HSE06 gives a (001) slab of Y₃Cu₄Si₂ in C2/m (7.7 Å thick layer) a WF of 3.47 eV.
HSE06 gives a slab model of the (001) surface of TaPd₂ (roughly 12 Å in thickness, outermost Pd sites occupied by Pt) a WF of 5.69 eV.
r2SCAN predicts that a (112̄0) slab of La₃GeS₂ in P3̄m1 (10.6 Å thick layer) has a WF of 2.79 eV.
PBEsol gives a (010) slab of ScZr₄In in Cmmm (21.2 Å thick layer) a WF of 4.02 eV.